an isolated pair of neutral Li and V atoms, lowest electronic state found | scalar-relativistic r²SCAN | energy gap between the two lowest electronic configurations found at 1.1 Å 0.02 eV | energy gap between the two lowest electronic configurations found at 1.2 Å 0.17 eV | energy gap between the two lowest electronic configurations found at 1.3 Å 0.12 eV | energy gap between the two lowest electronic configurations found at 1.4 Å 0.39 eV | energy gap between the two lowest electronic configurations found at 1.5 Å 0.32 eV | energy gap between the two lowest electronic configurations found at 1.6 Å 0.21 eV
pair of neutral F and Ne atoms in vacuum, energetically lowest electronic state obtained | scalar-relativistic r²SCAN | energy gap between the two lowest electronic configurations found at 2 Å 0.39 eV | energy gap between the two lowest electronic configurations found at 2.2 Å 0.18 eV | energy gap between the two lowest electronic configurations found at 2.4 Å 0.08 eV
pair of neutral Ca and Hf atoms in vacuum, energetically lowest electronic state obtained | scalar-relativistic r²SCAN | energy gap between the two lowest electronic configurations found at 2.8 Å 0.13 eV
pair of neutral Li and Sr atoms in vacuum, energetically lowest electronic state obtained | scalar-relativistic r²SCAN | energy gap between the two lowest electronic configurations found at 2 Å 0.21 eV | energy gap between the two lowest electronic configurations found at 2.2 Å 0.44 eV | energy gap between the two lowest electronic configurations found at 2.4 Å 0.38 eV | energy gap between the two lowest electronic configurations found at 2.6 Å 0.08 eV | energy gap between the two lowest electronic configurations found at 2.8 Å 0.16 eV | energy gap between the two lowest electronic configurations found at 3 Å 0.34 eV
an isolated pair of neutral O and Hf atoms, lowest electronic state found | scalar-relativistic r²SCAN | energy gap between the two lowest electronic configurations found at 1 Å 0.14 eV | energy gap between the two lowest electronic configurations found at 1.1 Å 0.28 eV | energy gap between the two lowest electronic configurations found at 1.2 Å 0.57 eV | energy gap between the two lowest electronic configurations found at 1.3 Å 0.72 eV | energy gap between the two lowest electronic configurations found at 1.4 Å 0.77 eV | energy gap between the two lowest electronic configurations found at 1.5 Å 0.76 eV
pair of neutral Tc and Ta atoms in vacuum, energetically lowest electronic state obtained | scalar-relativistic r²SCAN | energy gap between the two lowest electronic configurations found at 1.5 Å 0.81 eV | energy gap between the two lowest electronic configurations found at 2 Å 0.81 eV
an isolated pair of neutral F and Y atoms, lowest electronic state found | scalar-relativistic r²SCAN | energy gap between the two lowest electronic configurations found at 0.25 Å 0.80 eV | energy gap between the two lowest electronic configurations found at 0.3 Å 0.18 eV | energy gap between the two lowest electronic configurations found at 0.35 Å 0.90 eV | energy gap between the two lowest electronic configurations found at 0.4 Å 0.90 eV | energy gap between the two lowest electronic configurations found at 0.45 Å 0.89 eV | energy gap between the two lowest electronic configurations found at 0.5 Å 0.88 eV
pair of neutral Kr and Ru atoms in vacuum, energetically lowest electronic state obtained | scalar-relativistic r²SCAN | energy gap between the two lowest electronic configurations found at 2.6 Å 0.11 eV | energy gap between the two lowest electronic configurations found at 2.8 Å 0.10 eV | energy gap between the two lowest electronic configurations found at 3 Å 0.07 eV | energy gap between the two lowest electronic configurations found at 3.25 Å 0.05 eV